First-principles data

r2SCAN+rVV10 shifted to the HSE06 gap gives C17H12ClNO (P-1) a refractive index at long wavelengths of 1.88, an electronic permittivity of 3.55, a refractive index at 589 nm of 1.97, a birefringence at long wavelengths of 0.500, a birefringence at 589 nm of 0.598 and a Abbe number of 12.